DFT results

Compound  Symmetry  System  Functional  Result
Pd6CuGa5  P2/m  (001) surface, 12.3 Å film  r²SCAN  specific surface energy 1.02 J m⁻²
O4SnV (100) surface  I41md  9.8 Å film  HSE03  calculated band gap 0.00 eV